Calculated properties

Within r2SCAN, Cu self-diffusion along the coincidence interface of Cu(111) with N-terminated TiN(111) (4:3 coincidence cell, rotation angle 30°, TiN strained by -2.4% and -2.4%) (remark: this method missed its lab check; an idealized interface; may depend on the cell's width) is found to have an E$_m$^SIA along [$\bar{1}$01] for Cu of 0.45 eV and an E$_m$^SIA along [1$\bar{2}$1] for Cu of 0.45 eV.